DFT results

HSE06 on r2SCAN geometries gives an O atom (bonded to 4 Zn at 1.93 to 2.00 Å) in amorphous In-Zn-O with In:Zn = 1:5 (defect-free, quenched sample 5) (remark: such values missed their lab check; a learned potential made the glass) a quadrupole coupling C_Q of ¹⁷O of -1.80 MHz. RPBE//rev-vdW-DF2 gives the CH2CH(O)CCH/Ir(100) adsorption system (remark: the same calculation in rev-vdW-DF2 missed its lab check) a formation energy (against CH4(g), H2O(g) and H2(g)) of 5.42 eV. r²SCAN predicts that an O atom (bonded to 3 Ga; 2.74 Å from the defect) at an O vacancy (charge 0; the missing O was bonded to 1 In and 2 Ga; nearest metals In at 1.2 Å, Ga at 1.6 Å, Ga at 3.2 Å, Ga at 3.3 Å and Ga at 3.4 Å) in amorphous 1:4:1 indium-gallium-zinc oxide (remark: not checked against measurements; a learned potential made the glass; includes a lasting rearrangement of the glass; with the core hole its sign may differ) has an initial-state O 1s binding-energy shift (relative to its element's mean in the defect-free film) of 0.38 eV and an initial-state O 1s binding-energy shift (relative to the same atom without the defect) of -0.35 eV. PBEsol ΔSCF on r2SCAN+rVV10 geometries predicts that an Al atom (in AlCl2; bonded to 2 Cl, and to Cl of the surface) of reacted AlMeCl2 (split into AlCl3 (with Cl from the slab, with no bond to the surface) and CH3 (on Si)) on Cl-terminated Si(100)-(2×1) (one Cl per dimer atom) (coverage 0.85 per nm²) (remark: not checked against measurements; other products may be lower) has a core-level Al 2p3/2 binding-energy shift (relative to Al bonded to C and 2 Cl in gaseous AlMeCl2) of -0.60 eV. BEEF-vdW on rev-vdW-DF2 geometries predicts that an ordered monolayer of the carboxylic acid C12H24O3 (R-COOH → RCOO* + H*, R = 11-hydroxyundecyl, H* on a surface anion) on rutile TiO2, clean (110) surface (3.49 molecules per nm², 2 per cell) (remark: this kind of calculation missed its lab check; sensitive to the slab's thickness; such changes were mostly too negative) has a change in work function on coating (the step in the vacuum level, with no band bending) of -0.91 eV. r²SCAN gives Ir impurity in niobium nitride (space group P-6m2, no. 187) (rich limits set by the pure elements or spontaneous vacancies, ignoring other compounds) (remark: this method missed its lab check) an equilibrium activation energy of diffusion by Nb vacancies, from its most stable site (Nb-rich) of 5.55 eV, an equilibrium activation energy of diffusion by N vacancies, from its most stable site (Nb-rich) of 6.59 eV, an equilibrium activation energy of diffusion by Nb vacancies, from its most stable site (N-rich) of 2.89 eV and an equilibrium activation energy of diffusion by N vacancies, from its most stable site (N-rich) of 14.56 eV. r²SCAN gives rhodium aluminide (space group Pm-3m, no. 221) (in tension along [100], other stresses relaxed) a strain energy (at 15% tensile strain) of 115.1 meV/atom, a strain energy (at 17.5% tensile strain) of 150.5 meV/atom, a strain energy (at 20% tensile strain) of 190.2 meV/atom, a strain energy (at 22.5% tensile strain) of 233.4 meV/atom and a strain energy (at 25% tensile strain) of 279.5 meV/atom. RPBE//rev-vdW-DF2 gives the reaction Al(N(CH3)2)3* → Al(N(CH3)2)2* + N(CH3)2* on Al-terminated RuAl(100) precovered with 3.1 N(CH3)2 per nm² (1.61 nm² cell) (remark: the layer rearranges into a higher form than its reference, and a lower one may exist; the search may have missed a lower arrangement of the layer; any barrier to entering the layer is left out) an energy of the transition state relative to the gas-phase reactant of 1.59 eV. ωB97M-V/C-PCM//B3LYP-D4 predicts that the reaction of H3O⁺(aq) with the Ta2O5 model cluster TaO(OH)2-OTaO(OH)2 that hydrolyzes the Ta–O bond (4 further explicit waters, etchant at 1 mol/L, hydrolysis) (remark: this method missed its lab check; the metal has fewer neighbors than in many solids, so may react far more easily than its film; the metal may hold too few waters; ωB97M-V's barriers on metals are below measured ones; forms with a further bridge, which can be much lower, were left out) has a Gibbs energy barrier at 25 °C (largest rise from the reactants or any minimum reached first) of 86.1 kJ/mol and a log10 of the Eyring rate per bond in s⁻¹ (25 °C, 1 mol/L of etchant) of -2.3. r2SCAN ΔSCF on r2SCAN+rVV10 geometries gives an O atom (bonded to O and 3 Zr of the surface) of adsorbed atomic O on hydroxylated monoclinic ZrO2(-111), with 4.5 bridging OH per nm² (coverage 0.75 per nm²) (remark: its lab check passed, but had no case like this; a bond of the surface opens; less sure, as electrons probably drifted into a level that the hole pulls down) a core-level O 1s binding energy (from the vacuum level of the adsorbate-free surface, calibrated to one measured line) of 536.97 eV, a core-level O 1s binding-energy shift (relative to the substrate's own line) of 2.31 eV and a final-state (screening) part of the O 1s shift (relative to the substrate's own line) of 0.38 eV. transition-state theory on r2SCAN+rVV10 gives the reaction GeCl2(g) → GeCl2* (addition to dangling bonds; the Ge atom bridges the two sites) at two bonded surface atoms (bare Ge and bare Ge) on otherwise hydrogen-terminated Ge(110) surface (1.36 nm² cell) (remark: this method missed its lab check on barriers; a barrierless path may exist; a lower path may exist) a log10 of the rate constant of crossing the barrier in s⁻¹ (from the adsorbed state, 300 °C) of 10.6, a log10 of the rate constant of crossing the barrier in s⁻¹ (from the adsorbed state, 400 °C) of 10.9 and a log10 of the rate constant of crossing the barrier in s⁻¹ (from the adsorbed state, 500 °C) of 11.1. HSE06 on r2SCAN geometries predicts that an In atom (bonded to 5 O; to 6 O without the defect; 3.44 Å from the defect) at an O vacancy holding one H (charge -1; as H on metal; the missing O was bonded to 2 In and 2 Ga; nearest metals Ga at 1.7 Å, Ga at 1.9 Å, In at 2.9 Å, In at 3.4 Å and In at 3.4 Å) in amorphous 3:2:1 indium-gallium-zinc oxide (remark: such values missed their lab check, which had only other elements; a learned potential made the glass; it may ionize in a larger cell; metals trap two of the electrons, and in HSE06 such forms are almost never as stable as charge +1; includes a lasting rearrangement of the glass; the sign means little, as η is near 1) has a quadrupole coupling C_Q of ¹¹⁵In of -300 MHz. HSE06 ΔSCF on r2SCAN+rVV10 geometries predicts that a Cl atom (in Cl3Zr; bonded to Zr; accepting an H bond from O) of the adsorbed product of the step O-H* + ZrCl4 → O-ZrCl3* + HCl on hydroxylated (010) surface of β-Ga2O3 with OH densities of 5.8 nm⁻² (terminal) and 5.8 nm⁻² (bridging) (coverage 0.73 per nm²) (remark: its lab check passed, but had no case like this; the product may have lower forms) has a core-level Cl 2p3/2 binding energy (from the vacuum level of the adsorbate-free surface, calibrated to one measured line) of 203.92 eV. r2SCAN+rVV10 predicts that the band of the O-C stretch of CH3 bonded to O (mixed with the Si-O stretch of O bonded to Hf and Si; the 3rd highest in wavenumber of 3 such; 2 modes per cell) at the reacting site before the step O-H* + O-Hf(OMe)3* → (O)2Hf(OMe)2* + MeOH (earlier: Hf(OMe)4 monomer binds at O-H and loses OMe as MeOH) on amorphous SiO2 slab bearing 4.1 OH per square nanometer of surface (1.5 nm² cell) (remark: such values missed their lab check in r2SCAN+rVV10; one small patch, and a learned potential made the glass) has a harmonic wavenumber of the band's lowest mode of 1035 cm-1 and a harmonic wavenumber of the band's highest mode of 1048 cm-1. r2SCAN ΔSCF gives an O atom (neighbours Ga at 2.02 Å (which has 5 O), In at 2.11 Å (4 O), In at 2.14 Å (5 O); 2.54 Å from the defect) at an O vacancy (charge 0; the missing O was bonded to 2 In and 2 Ga; nearest metals Ga at 1.6 Å, In at 2.0 Å, In at 2.2 Å, Ga at 2.2 Å and Zn at 3.5 Å) in amorphous 2:3:1 indium-gallium-zinc oxide (remark: not checked against measurements; a learned potential made the glass) a core-level O 1s binding-energy shift (relative to its element's mean in the defect-free film) of -0.28 eV. DD-r2SCAN predicts that Li on Ga's site next to Zn on Ga's site in wurtzite GaN (space group P63mc) (net spin 2 μB at charge -1 and 1 μB at charge -2) (remark: the pair isn't bound at some charges; such values missed their lab check) has a vertical emission energy if radiative (electron capture at charge -1) of 1.58 eV and a vertical photoionization energy (hole release from charge -1) of 2.11 eV.